DFT results

TiRuPtCu intermetallic [Pmmm] by DFT-HSE06 (remark: doubtful: it includes the strain energy of another functional's geometry) => ΔH_f -0.6 eV/atom
sodium lithium actinium phosphide (NaLi2AcP2) [P-3m1], biaxial ε_∥ = -4.5%, (0001) plane by r2SCAN+D3(BJ) => V/N 19 Å³/atom
Ga5N2Sb3 [Imm2] by DFT-r2SCAN => ρ 6.533 g cm⁻³, average nearest-neighbor distance 2.301 Å, lattice parameter along the a axis 3.249 Å, b-axis length 22.72 Å, unit-cell edge length c 5.108 Å, average distance from the Sb site to its 4 nearest neighbors 2.836 Å
As2CCa [R-3m] by PET-MAD-S 1.6 (machine-learned potential) => c44 2.38 GPa, Poisson's ratio (Voigt–Reuss–Hill average) 0.426
BaGa2SSeTe2 [Ama2] by r2SCAN+D3(BJ)-ATM (remark: doubtful: it includes the strain energy of another functional's geometry) => mixing enthalpy with respect to Cccm BaGa2Se2Te2 and Cccm BaGa2S2Te2 0.908 meV per atom
WAl4 intermetallic [I4/m] by SOGGA => electronic density of states near the Fermi level (within about 0.2 eV) 0.505 states/eV per atom
8H-SZn by MACE-MPA-0 (machine-learned potential) => lowest optical phonon frequency at Γ (imaginary shown as negative) 32.25 1/cm
BGa2InP4 [R3m] by evGW0@r2SCAN => calculated direct band gap 0.950 eV
Ta2TiC3 [P4/nmm] by DFT-r2SCAN => electronic density of states near the Fermi level (within about 0.4 eV) 0.277 states/eV per atom
ordered Sr0.5Ca1.5Zn [P4mm] by PET-MAD-S 1.6 (machine-learned potential) => lowest optical phonon frequency at Γ (imaginary shown as negative) 46.49 1/cm
SrAuSn intermetallic [P4/nmm], at the lattice parameters of SrRhSn by r2SCAN+SOC (remark: doubtful: the average over energy may be far from the value at the Fermi level itself, and can even change the other way) => electronic density of states near the Fermi level (within about 0.2 eV) 0.575 states/eV per atom
H6Li2O6Pt [P-3] by HSE06+D3 (remark: without LO-TO splitting) => highest-frequency Γ mode without LO–TO splitting 3674 1/cm
Bi2SiO5 [Cmc21], -1.5% biaxial strain in the (100) plane, other dimensions held by DFT-PBEsol => lowest optical phonon frequency at Γ (imaginary shown as negative) 64.29 1/cm, one-third of the trace of the high-frequency dielectric tensor 5.080, zero-frequency electronic refractive index (directional average) 2.254
cubic CaO3Si perovskite [Pm-3m], uniaxially strained by +2% along [001] by rigid-ion Morse (force field) => strain energy 1.630 meV per atom, uniaxial tensile stress (negative in compression) 2.678 GPa
CrMo [Fd-3m] by RPA@r2SCAN => ΔH_f 0.1 eV/atom
wurtzite InSb [P63mc], uniaxially strained by -0.75% along [0001] by PET-OMat-S (machine-learned potential) => lowest optical phonon frequency at Γ (imaginary shown as negative) 29.79 1/cm
HfRh2Ga intermetallic [Immm] by PBEsol+DMFT => largest long-lived d-shell local moment in the paramagnetic state 0.020 Bohr magnetons, maximum instantaneous local moment of a d shell 1.204 Bohr magnetons, quasiparticle mass enhancement 1/Z 1.056
Hf3S3Se2Te [P3m1], (0001) plane strained biaxially by +2.25%, remaining dimensions unchanged by r2SCAN+D3(BJ) => lowest optical phonon frequency at Γ (imaginary shown as negative) 15.89 1/cm
magnesium copper fluoride (MgCuF4) [P21/c] by DFT-PBEsol => G_Hill 39.09 GPa, VRH-averaged elastic modulus E 102.9 GPa, highest spin magnetic moment among all atomic sites 0.736 Bohr magnetons, Poisson's ratio (Voigt–Reuss–Hill average) 0.316, polycrystalline longitudinal elastic wave velocity v_l 5.984 km/s, polycrystalline transverse sound velocity 3.105 km/s
calcium magnesium palladium silicide (CaMgPd2Si2) [P-3m1] by DFT-PBEsol (remark: without LO-TO splitting) => highest-frequency Γ mode without LO–TO splitting 327 1/cm
Pd4Mg3In5 intermetallic [P-43m] by PET-OMat-S (machine-learned potential) => G_Hill 7.66 GPa, VRH-averaged elastic modulus E 22.12 GPa, c11 77.23 GPa, c12 60.56 GPa, c44 7.24 GPa, Poisson's ratio (Voigt–Reuss–Hill average) 0.444
AuNO2F6 [P2/m], at 1 GPa by rVV10 => V/N 13 Å³/atom
CdSe2Te6Zn7 [Pmm2], (010) plane strained biaxially by +1.6%, remaining dimensions unchanged by DFT-PBEsol (remark: without LO-TO splitting) => highest-frequency Γ mode without LO–TO splitting 198 1/cm
CaNi2Cd [R-3m] by DFT-PBEsol => B_0 62 GPa
TaNbPt2 [C2/m] by vdW-DF2 => electronic density of states near the Fermi level (within about 0.2 eV) 0.982 states/eV per atom
lithium silver iodide (LiAg3I4) [I-42m] by DFT-PBEsol => static dielectric constant 6
silver tungsten sulfide (Ag2WS4) [I-42m], uniaxially strained by +3% along [100] by DFT-HSE06 => calculated band gap E_g 2.0 eV
ZnCd3O2S2 [C2] by DFT-PBEsol => hole eff. mass (directional harmonic avg.) 0.175 m_0, G_Hill 20.06 GPa, VRH-averaged elastic modulus E 55.83 GPa, highest Γ-point phonon frequency of the simulation cell 459.3 1/cm, mixing enthalpy with respect to I-42d Cd2OS and I-42d Zn2OS 0.149 meV per atom, Poisson's ratio (Voigt–Reuss–Hill average) 0.392
MgNiO2 [I41/amd] by OFR2 (remark: not the ground state) => highest spin magnetic moment among all atomic sites 1.616 Bohr magnetons
LiAgPb2I6 [R3], at 8 GPa by DFT-r2SCAN => lowest optical phonon frequency at Γ (imaginary shown as negative) 35.06 1/cm, one-third of the trace of the high-frequency dielectric tensor 6.749, zero-frequency electronic refractive index (directional average) 2.598
GeNbSiTa [Pmm2] by DFT-PBEsol => B_0 180 GPa
molybdenum ruthenium iridium oxide (MoRuIrO6) [P3m1] by DFT-HSE06 => c44 157.7 GPa, highest spin magnetic moment among all atomic sites 1.403 Bohr magnetons